First-principles data

Crystal	Space group	Method	E_f [eV atom⁻¹]
Pb2YF7	Immm	PBE	-3.01
alpha-IrSn4	-	r²SCAN	-0.17
KRh2P2	I4/mmm	HSEsol	-0.89
PrSiB3	P4/mbm	PBE	-0.43